First-principles data

Q: What does r²SCAN give for Y2Pt3CuAl4 [P-4m2]?
A: The DOS at EF with SOC is 0.58 per eV per atom and the E_coh (SOC) is 5.21 eV per atom.

Task: estimate the r²SCAN result for YIrIn4Ga [P4/mmm].
Answer: EFG tensor eigenvalue Vzz for Y -0.74 ×10²¹ V/m², EFG asymmetry parameter η at the Y site 0.00, EFG tensor eigenvalue Vzz for In 22.6 ×10²¹ V/m², EFG asymmetry parameter η at the In site 0.53, magnitude of the In quadrupole coupling constant 423 MHz and maximum indium nuclear quadrupole resonance (NQR) frequency 68.8 MHz

Q: What does HSE give for CaCm(PO4)2 [P-1]?
A: The calculated band gap in one spin channel is 6.72 eV.

Task: estimate the r2SCAN+U result for Ca3Co2Te2O12 [P1].
Answer: occupation n_3d per Co atom 6.8, mean energy of the filled cobalt 3d states measured from the valence band edge -4.64 eV, occupation n_5s per Te atom 0.7, mean energy of the filled tellurium 5s states measured from the valence band edge -9.49 eV, occupation n_5p per Te atom 1.2 and mean energy of the filled tellurium 5p states measured from the valence band edge -5.37 eV

Q: What does r²SCAN give for Ba6Pd2PtAu [R3]?
A: The shear modulus is 9.8 GPa, the Young's modulus E is 25.8 GPa, the Poisson coefficient is 0.31, the D_calc is 5.82 g/cm³, the bulk modulus is 23.1 GPa and the universal elastic anisotropy (AU) is 0.19.

Task: estimate the r²SCAN result for HfTa3Cr8 [P3m1].
Answer: C11 373 GPa, C12 183 GPa, C13 176 GPa, C33 382 GPa, C44 61.0 GPa and C14 -0.4 GPa

Q: What does r²SCAN give for cubic CaTiO3 [Pm-3m]?
A: The C11 is 373 GPa, the C12 is 106 GPa and the C44 is 106 GPa.

Task: estimate the r²SCAN result for Ho2SbO2 [I4/mmm].
Answer: shear modulus 37.7 GPa, Young's modulus E 98.4 GPa, Poisson coefficient 0.30, D_calc 8.38 g/cm³, bulk modulus 82.6 GPa and universal elastic anisotropy (AU) 1.0

Task: estimate the HSE result for KCd2AtO6 [R3].
Answer: calculated E_gap 1.77 eV

Q: What does r²SCAN give for CrFeSi [Cmmm]?
A: The partial DOS of Cr 3d states at EF per eV and Cr atom is 0.53, the partial DOS of Fe 3d states at EF per eV and Fe atom is 0.72 and the partial DOS of Si 3p states at EF per eV and Si atom is 0.076.

Q: What does r²SCAN give for tetragonal strontium zirconium trioxide [I4/mcm]?
A: The occupation n_4d per Zr atom is 1.8, the mean energy of the filled zirconium 4d states measured from the valence band edge is -2.66 eV, the occupation n_2p per O atom is 5.1 and the mean energy of the filled oxygen 2p states measured from the valence band edge is -1.57 eV.

Q: What does r²SCAN give for Cu2NiTaO6 [P1]?
A: The average spin moment per Ni atom including induced moments is 1.88 μB.

Q: What does r²SCAN give for Mn3Co3Si2 [R3m]?
A: The interband ε2 averaged over 800–2500 nm is 22.

Q: What does r²SCAN give for Ca2Fe2C3 [C2/m]?
A: The bare Drude plasma energy is 3.55 eV, the minimum Drude plasma frequency over polarization directions is 1.96 eV, the lowest volume plasmon energy Ep is 10.59 eV, the absorptance averaged over the solar spectrum in the opaque limit is 54 %, the visible transmittance T_vis at a film thickness of 10 nm is 32 % and the hyperbolic bandwidth is 0.00 eV.

Q: What does r²SCAN give for Sc2NiCu3 [R-3m]?
A: The EFG tensor eigenvalue Vzz for Sc is 0.70 ×10²¹ V/m², the EFG asymmetry parameter η at the Sc site is 0.00, the magnitude of the Sc quadrupole coupling constant is 3.71 MHz, the maximum scandium nuclear quadrupole resonance (NQR) frequency is 0.796 MHz, the EFG tensor eigenvalue Vzz for Ni is -1.66 ×10²¹ V/m² and the EFG asymmetry parameter η at the Ni site is 0.00.

Task: estimate the r²SCAN result for Ca2Cu4AgGe3 [P-4m2].
Answer: density of electronic states at εF 0.36 per eV per atom

Task: estimate the r²SCAN result for stannite-type copper magnesium tin sulfide.
Answer: pressure derivative of the band gap 45.6 meV/GPa, calculated volumetric deformation potential of the energy gap -3.26 eV, calculated direct-gap volume deformation potential aV -3.26 eV and bulk modulus 71.4 GPa

Task: estimate the r2SCAN+U result for SrLa4Cr5O15 [C2/m].
Answer: magnetic moment 0.00 μB per atom

Q: What does HSE give for C14H12ClCuN2O4 [C2/c]?
A: The calculated E_gap is 2.28 eV.

Q: What does r²SCAN give for TiNb4V [P-1]?
A: The compression modulus is 134 GPa.

Q: What does r²SCAN give for Mg8NiZn2 [C2/m]?
A: The interband part of Im ε(ω) at a photon energy of 3 eV is 7.1 and the interband part of Im ε(ω) at a photon energy of 5 eV is 1.5.

Task: estimate the r²SCAN result for SrYAgSn [F-43m].
Answer: volume 27.9 Å3/atom

Task: estimate the r²SCAN result for Zr5MoRh4 [P4/mmm].
Answer: bare Drude plasma energy 4.55 eV, minimum Drude plasma frequency over polarization directions 3.02 eV, lowest volume plasmon energy Ep 11.68 eV, localized surface plasmon resonance quality factor −ε1/ε2 at 633 nm 0.17, absorptance averaged over the solar spectrum in the opaque limit 40 % and visible transmittance T_vis at a film thickness of 10 nm 27 %

Task: estimate the r²SCAN result for Sr2Pd4GaSb3 [P-4m2].
Answer: DOS at EF with SOC 0.53 per eV per atom